1. the aqueous cleavage of the Ge-Ge bond of Ge(GeH3)2(OH)-GeH3 (a cluster model of germanium) by water (helped by NH3), 3 further explicit waters, etchant at 1 mol/L, associative path: ωB97M-V/SMD//B3LYP-D4 (remark: this method missed its lab check; in ωB97M-V/SMD it lies below a neighboring minimum, so is no barrier from that side) relative Gibbs energy of TS1 (Ge-O bond forming and H transfer, 25 °C, separated reactants taken as zero) 52.9 kJ mol⁻¹
2. rutile-phase TiO$_{2}$ containing 1 Zn and 2 Sb in place of Ti atoms per 16 formula units, energetically preferred among sampled configurations, mechanically free, P1 structure: PBEsol (remark: not checked against measurements; the rutile cell can't hold a distortion that may lower it) lowest zone-centre optical mode frequency (48-atom cell, LO–TO splitting neglected) 50 cm^-1, maximum optical phonon frequency at Γ (48-atom cell, LO–TO splitting neglected) 809 cm^-1
3. hydrolytic cleavage in water of the silicon–fluorine bond on a halogen-etched silicon surface modeled as a Si(SiH$_{3}$)$_{3}$–F cluster, extra explicit H2O: 4, medium: pure water, mechanism: associative: LC-ωPBE-D3(BJ)/SMD//B3LYP-D4 (remark: this method missed its lab check; the change with temperature is unreliable) log₁₀(k$_{TST}$/s⁻¹) per bond (pure H₂O, 80 °C) 0.5, log₁₀(k$_{TST}$/s⁻¹) per bond (pure H₂O, 160 °C) 1.0
4. F-covered AlN(0001) (3 F per 4 topmost Al), Zn atom (bonded to 2 C, and to F and 2 Al of the surface) of intact adsorbed ZnEt2, areal coverage of 1.00 per square nanometer: HSE06 ΔSCF on r2SCAN+rVV10 geometries (remark: its lab check passed, but had no case like this; the slab has an unscreened polarization field; the slab's own field lowers the top's lines by roughly 0.55 eV against the substrate's; its calibration, in a metal, may not carry over; at best metastable, as a reacted form is lower; a bond of the surface opens) binding energy E$_{b}$ of the zinc 2p3/2 level with respect to the vacuum level of the surface without adsorbates (calibrated to one measured line) 1029.51 eV
5. bare TiO$_{2}$ anatase (101) surface, O atom (bonded to H and C, and to Ti of the surface; donating an H bond to O) of intact adsorbed iPrOH, areal coverage of 0.86 per square nanometer: HSE06 ΔSCF on r2SCAN+rVV10 geometries binding energy E$_{b}$ of the oxygen 1s level with respect to the vacuum level of the surface without adsorbates (calibrated to one measured line) 538.72 eV, O 1s binding energy shift relative to the substrate peak 3.07 eV
6. perovskite-phase CaTiO$_{3}$ with Nd occupying 3 of the Ca sites and Al occupying 3 of the Ti sites in 8 formula units, stress-free P1 structure, one SQS configuration, axes of the pseudocubic cell with a ≤ b ≤ c: LDA (remark: the same calculation in PBEsol on the r2SCAN+rVV10 structure missed its lab check) optical relative permittivity parallel to a 5.41, relative permittivity at optical frequencies for E ∥ b 5.50, cc component of the high-frequency dielectric tensor ε$_{∞}$ 5.32
7. hexagonal lanthanum(III) oxide (P-3m1), $\mathrm{C_{O}}$, overall spin moment 1 μB when the defect charge is +1, 2 μB when it is 0, metastable arrangement when it is +1: DD-r2SCAN (remark: one charge is never the lowest (negative U); a lower electronic state was found; the host also self-traps holes; such values missed their lab check) E$_{em}$ for hole capture at q = 0 (vertical, if radiative) 1.52 eV, vertical valence-band-to-defect transition energy, initial charge +1 3.10 eV
8. C (Fd-3m), Be on C's site next to Be on C's site, charge +1, spin 1/2, about Cs symmetry, nucleus: C with 4 C at 1.51 to 1.56 Å, 1.51 Å from the atom with the most spin: r2SCAN on HSE06 geometries (remark: in a test radical the isotropic part was over 25% off the all-electron value) ¹³C isotropic hyperfine parameter a$_{iso}$ -10.7 MHz, b(¹³C) (where A∥ = a + 2b) 1.36 MHz
9. the reaction CH3OH* → CH3O* + H* on Ru(0001) precovered with 5.9 CO per nm², 1.02 nm² cell: rev-vdW-DF2 (remark: this method missed its lab check on clean surfaces' barriers; any barrier to entering the layer is left out) transition-state energy referenced to the vapour-phase reactant -0.08 eV
10. W$_{2}$C (tungsten semicarbide) (P-31m), vanadium interstitial: RPBE on r2SCAN geometries (remark: not checked against measurements) E$_{sol}$(V) vs. bulk V 3.97 eV
11. AlAs (F-43m), interstitial Zn at the Al core of the 90° Shockley partial, Burgers vector 1/6⟨112⟩, line along ⟨110⟩, glide plane (111), core structure: glide set, with the double-period reconstruction, one defect per 16.1 Å of line: HSE06 on r2SCAN geometries (remark: the same calculation in r2SCAN missed its lab check in Si; includes the potential of a charged line, which depends on the cell) E$_{b}$ to the dislocation (E$_{b}$ > 0 attractive), E$_{F}$ − E$_{VBM}$ = 0.94 eV 1.60 eV, E$_{b}$ to the dislocation (E$_{b}$ > 0 attractive), E$_{F}$ − E$_{VBM}$ = 1.68 eV 1.24 eV
12. B3 (zinc blende) Al$_{0.67}$Sc$_{0.33}$N substitutionally doped with 4.17 cation% Hf and 4.17 anion% C, fully relaxed, single Al$_{30}$Sc$_{16}$Hf$_{2}$C$_{2}$N$_{46}$ SQS: LDA (remark: not checked against measurements) a-axis length 4.527 Å